{"formula": "bare TiN(100) surface", "case": "MoOF4 adsorbed on a full inhibitor layer of bis(dimethylamino)dimethylsilane (bound by SiMe2(NMe2)2 → SiC4H12N* + C2H6N*; 1.1 per nm²), less one molecule per cell,, lateral cell area: 1.78 nm²", "xc": "transition-state theory on rev-vdW-DF2//r²SCAN+rVV10", "remark": "not checked against measurements; its electronic state is in doubt; with estimated vibrations", "activation energy of non-dissociative desorption at 400 °C (Arrhenius) [eV]": 4.61, "log10 of the rate constant for non-dissociative desorption in s⁻¹ at 250 °C": -26.0, "log10 of the rate constant for non-dissociative desorption in s⁻¹ at 400 °C": -16.1, "log10 of the rate constant for non-dissociative desorption in s⁻¹ at 550 °C": -9.8}
{"formula": "bare Cu(111) surface", "case": "bis(ethylcyclopentadienyl)ruthenium adsorbed on a full inhibitor layer of trichloro(propyl)silane (bound by Si(nPr)Cl3 → SiC3H7Cl2* + Cl*; 2.0 per nm²), lateral cell area: 1.48 nm²", "xc": "transition-state theory on rev-vdW-DF2//r²SCAN+rVV10", "remark": "not checked against measurements; with estimated vibrations", "activation energy of non-dissociative desorption at 250 °C (Arrhenius) [eV]": 0.68, "log10 of the rate constant for non-dissociative desorption in s⁻¹ at 150 °C": 10.1, "log10 of the rate constant for non-dissociative desorption in s⁻¹ at 250 °C": 11.7, "log10 of the rate constant for non-dissociative desorption in s⁻¹ at 350 °C": 12.7}
{"formula": "amorphous Al₂O₃ surface bearing 7.2 OH groups per nm²", "case": "MoO2Cl2 adsorbed on a full inhibitor layer of benzenethiol (bound by PhSH + OH* → C6H5S* + H2O; 2.7 per nm²), less one molecule per cell,, lateral cell area: 1.11 nm²", "xc": "transition-state theory on HSE06-D3(BJ)//r²SCAN+rVV10", "remark": "not checked against measurements; one patch of a glass that a learned potential made; the slab has a lower form; with estimated vibrations", "activation energy of non-dissociative desorption at 400 °C (Arrhenius) [eV]": 1.28, "log10 of the rate constant for non-dissociative desorption in s⁻¹ at 250 °C": 4.9, "log10 of the rate constant for non-dissociative desorption in s⁻¹ at 400 °C": 7.7, "log10 of the rate constant for non-dissociative desorption in s⁻¹ at 550 °C": 9.4}
{"formula": "methylated amorphous SiO2 (a model of SiOCH), with 2.8 Si-CH3 and 1.4 OH per nm²", "case": "(2,4-dimethylpentadienyl)(ethylcyclopentadienyl)ruthenium adsorbed on a full inhibitor layer of bis(dimethylamino)dimethylsilane (bound by SiMe2(NMe2)2 + H* → SiC4H12N* + C2H7N; 0.7 per nm²), 1.45 nm² cell", "xc": "transition-state theory on optB88-vdW//r²SCAN+rVV10", "remark": "not checked against measurements; one patch of a glass that a learned potential made; the slab may have a lower form; with estimated vibrations", "activation energy of non-dissociative desorption at 250 °C (Arrhenius) [eV]": 0.86, "log10 of the rate constant for non-dissociative desorption in s⁻¹ at 150 °C": 8.6, "log10 of the rate constant for non-dissociative desorption in s⁻¹ at 250 °C": 10.6, "log10 of the rate constant for non-dissociative desorption in s⁻¹ at 350 °C": 11.9}
{"formula": "bare Ru(0001) surface", "case": "(cyclopentadienyl)tris(dimethylamido)hafnium adsorbed on a full inhibitor layer of iodoethane (bound by EtI → C2H4* + I* + ½ H2; 2.5 per nm²), lateral cell area: 1.57 nm²", "xc": "transition-state theory on rev-vdW-DF2//r²SCAN+rVV10", "remark": "not checked against measurements; with estimated vibrations", "activation energy of non-dissociative desorption at 250 °C (Arrhenius) [eV]": 0.63, "log10 of the rate constant for non-dissociative desorption in s⁻¹ at 150 °C": 11.5, "log10 of the rate constant for non-dissociative desorption in s⁻¹ at 250 °C": 13.0}
{"formula": "beta-Si₃N₄ (0001) with 6.0 OH and 6.0 NH groups per nm²", "case": "tetrakis(dimethylamido)hafnium adsorbed on a full inhibitor layer of (dimethylamino)trimethylsilane (bound by SiMe3(NMe2) + H* → SiC3H9* + C2H7N; 2.0 per nm²), less one molecule per cell,, lateral cell area: 1.50 nm²", "xc": "transition-state theory on HSE06-D3(BJ)//r²SCAN+rVV10", "remark": "not checked against measurements; the slab has a lower form; with estimated vibrations", "activation energy of non-dissociative desorption at 250 °C (Arrhenius) [eV]": 1.31, "log10 of the rate constant for non-dissociative desorption in s⁻¹ at 150 °C": 4.2, "log10 of the rate constant for non-dissociative desorption in s⁻¹ at 250 °C": 7.2, "log10 of the rate constant for non-dissociative desorption in s⁻¹ at 350 °C": 9.2}
{"formula": "amorphous InGaZnO4 with 6.9 OH per nm²", "case": "tetrakis(dimethylamido)hafnium adsorbed on a full inhibitor layer of aniline (bound by aniline + OH* → C6H6N* + H2O; 4.3 per nm²), less one molecule per cell,, 1.16 nm² cell", "xc": "transition-state theory on rev-vdW-DF2//r²SCAN+rVV10", "remark": "not checked against measurements; one patch of a glass that a learned potential made; the slab has a lower form; with estimated vibrations", "activation energy of non-dissociative desorption at 250 °C (Arrhenius) [eV]": 0.69, "log10 of the rate constant for non-dissociative desorption in s⁻¹ at 150 °C": 10.8, "log10 of the rate constant for non-dissociative desorption in s⁻¹ at 250 °C": 12.4}
{"formula": "amorphous HfO2 with 6.7 OH per nm²", "case": "(cyclopentadienyl)tris(dimethylamido)hafnium adsorbed on a full inhibitor layer of methanethiol (bound by MeSH + OH* → CH3S* + H2O; 3.3 per nm²), 1.19 nm² cell", "xc": "transition-state theory on HSE06-D3(BJ)//r²SCAN+rVV10", "remark": "not checked against measurements; one patch of a glass that a learned potential made; with estimated vibrations", "activation energy of non-dissociative desorption at 250 °C (Arrhenius) [eV]": 1.11, "log10 of the rate constant for non-dissociative desorption in s⁻¹ at 150 °C": 5.9, "log10 of the rate constant for non-dissociative desorption in s⁻¹ at 250 °C": 8.5, "log10 of the rate constant for non-dissociative desorption in s⁻¹ at 350 °C": 10.1}
{"formula": "bare Mo(110)", "case": "MoO2Cl2 adsorbed on a full inhibitor layer of trichloro(propyl)silane (bound by Si(nPr)Cl3 → SiC3H7* + 3 Cl*; 2.0 per nm²), 1.54 nm² cell", "xc": "transition-state theory on r²SCAN+rVV10", "remark": "not checked against measurements; it binds more strongly between the inhibitors; rates may be too high at low temperature; with estimated vibrations", "activation energy of non-dissociative desorption at 400 °C (Arrhenius) [eV]": 0.47, "log10 of the prefactor of molecular desorption in s⁻¹ at 400 °C": 16.4, "log10 of the rate constant for non-dissociative desorption in s⁻¹ at 250 °C": 11.9, "log10 of the rate constant for non-dissociative desorption in s⁻¹ at 400 °C": 12.9}
{"formula": "hydroxylated m-ZrO₂(1̄11) with 4.5 bridging OH/nm²", "case": "H2O adsorbed on a full inhibitor layer of (dimethylamino)trimethylsilane (bound by SiMe3(NMe2) + H* → SiC3H9* + C2H7N; 3.0 per nm²), lateral cell area: 1.33 nm²", "xc": "transition-state theory on HSE06-D3(BJ)//r²SCAN+rVV10", "remark": "r2SCAN+rVV10 missed its lab check on layers' densities and losses", "activation energy of non-dissociative desorption at 250 °C (Arrhenius) [eV]": 0.65, "log10 of the rate constant for non-dissociative desorption in s⁻¹ at 150 °C": 8.9, "log10 of the rate constant for non-dissociative desorption in s⁻¹ at 250 °C": 10.4, "log10 of the rate constant for non-dissociative desorption in s⁻¹ at 350 °C": 11.4, "log10 of the rate constant for non-dissociative desorption in s⁻¹ at 450 °C": 12.1}
{"formula": "bare W(110) surface", "case": "methoxo(methyl)bis(methylcyclopentadienyl)hafnium adsorbed on a full inhibitor layer of trimethoxy(propyl)silane (bound by Si(nPr)(OMe)3 → SiC5H13O2* + CH2O* + ½ H2; 2.0 per nm²), lateral cell area: 1.48 nm²", "xc": "transition-state theory on optB88-vdW//r²SCAN+rVV10", "remark": "not checked against measurements; with estimated vibrations", "activation energy of non-dissociative desorption at 250 °C (Arrhenius) [eV]": 1.27, "log10 of the rate constant for non-dissociative desorption in s⁻¹ at 150 °C": 3.6, "log10 of the rate constant for non-dissociative desorption in s⁻¹ at 250 °C": 6.5, "log10 of the rate constant for non-dissociative desorption in s⁻¹ at 350 °C": 8.5}
{"formula": "amorphous MoO3 with 4.1 OH per nm² (a model of molybdenum's native oxide)", "case": "MoCl5 adsorbed on a full inhibitor layer of 3-hexyne (bound by hexyne + H* → C6H11*; 2.7 per nm²), less one molecule per cell,, 1.46 nm² cell", "xc": "transition-state theory on r²SCAN+rVV10", "remark": "not checked against measurements; one patch of a glass that a learned potential made; with estimated vibrations", "activation energy of non-dissociative desorption at 400 °C (Arrhenius) [eV]": 0.84, "log10 of the prefactor of molecular desorption in s⁻¹ at 400 °C": 18.9, "log10 of the rate constant for non-dissociative desorption in s⁻¹ at 250 °C": 10.7, "log10 of the rate constant for non-dissociative desorption in s⁻¹ at 400 °C": 12.6}
{"formula": "Si(100)-(2×1):H with one H per dimer atom", "case": "HfCl4 adsorbed, lateral cell area: 1.18 nm²", "xc": "transition-state theory on ωB97M-V//r²SCAN+rVV10", "remark": "not checked against measurements", "activation energy of non-dissociative desorption at 250 °C (Arrhenius) [eV]": 0.48, "log10 of the rate constant for non-dissociative desorption in s⁻¹ at 150 °C": 10.5, "log10 of the rate constant for non-dissociative desorption in s⁻¹ at 250 °C": 11.6, "log10 of the rate constant for non-dissociative desorption in s⁻¹ at 350 °C": 12.4, "log10 of the rate constant for non-dissociative desorption in s⁻¹ at 450 °C": 12.9}
{"formula": "amorphous TiO2 with 4.1 OH per nm²", "case": "H2 adsorbed on a full inhibitor layer of butylphosphonic acid (bound by BuPO3H2 + OH* → PC4H10O3* + H2O; 3.4 per nm²), 1.46 nm² cell", "xc": "transition-state theory on HSE06-D3(BJ)//r²SCAN+rVV10", "remark": "r2SCAN+rVV10 missed its lab check on layers' densities and losses; one patch of a glass that a learned potential made", "activation energy of non-dissociative desorption at 250 °C (Arrhenius) [eV]": 0.02, "log10 of the rate constant for non-dissociative desorption in s⁻¹ at 150 °C": 11.9, "log10 of the rate constant for non-dissociative desorption in s⁻¹ at 250 °C": 12.0, "log10 of the rate constant for non-dissociative desorption in s⁻¹ at 350 °C": 12.0, "log10 of the rate constant for non-dissociative desorption in s⁻¹ at 450 °C": 12.0}